Crystal, Space group, Method, Result
Sc3Si, Cmcm, DFT (r2SCAN), net moment 0.00 μB/atom
YRuO4, P2/c, hybrid DFT (HSE06), calculated least direct gap 2.55 eV
Mo3Mn, Fm-3m, DFT (r2SCAN), largest atomic moment 3.04 μB; magnetisation 0.35 T; size of the spin polarisation at Fermi level 38 %; lead of parallel spins over the best other order 77 meV per magnetic atom
CsLiMgH4, R3m, DFT (r2SCAN), density 2.70 g/cm³; energy above competing phases 31 meV/atom; cohesive energy 2.25 eV/atom
Bi4TeS5, P21/m, r2SCAN+rVV10, volume 26.9 Å³/atom
BaGdTe2, P63/mmc, hybrid DFT (HSE06), calculated band gap 0.00 eV
Ta2Mo2C3, R-3m, DFT (r2SCAN), density 11.86 g/cm³; cohesive energy 7.58 eV/atom; states at Fermi level 0.303 per eV per atom
Mn2SiO5, I4_1/a, DFT (r2SCAN), volume 11.0 Å³/atom